compound  symmetry  system  method  distance from H to Hf (the nearest Hf) [Å]  stretching force constant between H and Hf (the nearest Hf) [eV/Å²]  distance from H to O (the 4th nearest O) [Å]  stretching force constant between H and O (the 4th nearest O) [eV/Å²]
monoclinic HfO2  P21/c  interstitial H, charge +1  GGA-PBEsol  2.33  2.7  2.44  -0.6